First-principles data

crystal & space group & case & method & remark & result \\
\hline
α-quartz SiO2 & P3221 & C on Si's site next to interstitial Na, charge +1, C1 symmetry & r2SCAN meta-GGA & - & interatomic distance d_C–O from the defect C, averaged over 3 adjacent O atoms 1.382 Å; net integrated spin magnetization 0 Bohr magnetons \\
monoclinic hafnium oxide & P2_1/c & carbon–tin complex (C_O–Sn_Hf), charge +4, at a 3-fold site of O, C1 symmetry & HSE06 at r²SCAN's lattice & - & interatomic distance d_C–O from the defect C, averaged over 3 adjacent O atoms 1.280 Å \\
monoclinic gallium oxide & - & carbon substitutional on oxygen, charge +4, at a 4-fold site of Ga and a 3-fold site of O, C1 symmetry & HSE06 at r²SCAN's lattice & further local modes may be missing & ⟨d(C–O)⟩ (defect C, 3 neighbors, 80-site cell, 1 k-point) 1.281 Å \\
alpha-alumina & - & carbon substitutional on aluminum, charge +1, C3 symmetry & RPBE at r²SCAN's lattice & - & interatomic distance d_C–O from the defect C, averaged over 3 adjacent O atoms 1.306 Å \\
ordered Hf0.5Zr0.5O2 & Pc & carbon–strontium complex (C_O–Sr_Hf), polar orthorhombic phase, Hf and Zr in alternate (001) planes, charge +4, at a 3-fold site of O, C1 symmetry & PBEsol at r²SCAN's lattice & the structure changed as it relaxed & interatomic distance d_C–O from the defect C, averaged over 3 adjacent O atoms 1.286 Å \\